Simulation summary

crystal & case & functional & remark & result \\
\hline
gaseous RhI2 & name: rhodium diiodide & r2SCAN-D4//ωB97X-D3(BJ) & not checked against measurements; a ground state's spin is unsure; this method's vertical and adiabatic electronic energies are in an impossible order, so at least one is poor & vertical ionization energy 8.60 eV; adiabatic ionisation energy to the rearranged cation 9.08 eV \\
gaseous MoF5(NiPr2) & name: (diisopropylamido)pentafluoromolybdenum & B2GP-PLYP-D3(BJ)//ωB97X-D3(BJ) & not checked against measurements & vertical ionization energy 10.07 eV; vertical EA 2.69 eV; adiabatic electron affinity 3.14 eV \\
gaseous Ir(iPr-amd)(C2H4) & name: (N,N'-diisopropylacetamidinato)(ethylene)iridium & ωB97M-V//ωB97X-D3(BJ) & not checked against measurements & vertical ionization energy 6.28 eV; adiabatic ionisation energy 6.08 eV; adiabatic electron affinity 1.11 eV; vertical photodetachment energy of the anion 1.63 eV \\
gaseous Hf(EtCp) & name: (ethylcyclopentadienyl)hafnium & CCSD(T)//ωB97X-D3(BJ) & not checked against measurements; spin-contaminated & vertical ionization energy 6.06 eV; vertical EA 0.26 eV \\